{"compound": "monoclinic Cr(SO4)F", "space_group": "C2/c, #15", "method": "GW (G0W0 from r2SCAN)", "calculated minimum vertical gap between the valence and conduction bands [eV]": 5.02, "calculated band gap in the presence of spin-orbit coupling [eV]": 4.97, "quasi-particle pole strength at the valence band top": 0.74, "quasiparticle weight at the conduction band minimum": 0.73}
{"compound": "Rh4ZnGa3", "space_group": "Pmmm", "method": "r2SCAN", "average volume per atom [Å³/atom]": 13.4}
{"compound": "HfPd5Au6", "space_group": "Immm", "method": "r2SCAN", "unscreened Drude plasma energy [eV]": 4.39, "minimum unscreened ħω_p over polarizations [eV]": 4.30, "plasmonic quality factor −ε_1/ε_2 at 633 nm": 0.26, "solar absorptivity of the opaque material [%]": 38, "daylight transmittance of a 10 nm film [%]": 24, "width of the hyperbolic frequency range [eV]": 0.00}
{"compound": "monoclinic Sr2Ru2CP2", "space_group": "C2/m, #12", "method": "r2SCAN", "average Bader charge of Sr [e]": 1.40, "average Bader charge of Ru [e]": -0.01, "average Bader charge of C [e]": -1.01, "average Bader charge of P [e]": -0.89}
{"compound": "La2RhIr3Si4", "space_group": "P-4m2", "method": "r2SCAN", "unscreened Drude plasma energy [eV]": 4.02, "minimum unscreened ħω_p over polarizations [eV]": 3.27, "energy of the lowest plasmon mode [eV]": 15.20, "solar absorptivity of the opaque material [%]": 49, "daylight transmittance of a 10 nm film [%]": 31, "width of the hyperbolic frequency range [eV]": 0.00}
{"compound": "monoclinic Cd4SiS6", "space_group": "Cc, #9", "method": "r2SCAN", "electron occupation of the 4d subshell per cadmium atom": 10, "centre of gravity of the occupied Cd 4d states with respect to the top of the valence band [eV]": -7.53, "electron occupation of the 3p subshell per silicon atom": 2.2, "electron occupation of the 3p subshell per sulfur atom": 5.0, "centre of gravity of the occupied S 3p states with respect to the top of the valence band [eV]": -2.01}
{"compound": "CrPd12Zn3", "space_group": "P4/mmm", "method": "r2SCAN", "average volume per atom [Å³/atom]": 14.6}
{"compound": "orthorhombic lead diiodate (Pb(IO3)2)", "space_group": "Pbcn, #60", "method": "r2SCAN+rVV10", "Pb-site V_zz [×10²¹ V/m²]": -13.8, "asymmetry parameter of the electric field gradient at Pb": 0.38, "I-site V_zz [×10²¹ V/m²]": -55.2, "asymmetry parameter of the electric field gradient at I": 0.11, "magnitude of C_Q(I) [MHz]": 919, "highest-frequency I NQR line [MHz]": 275}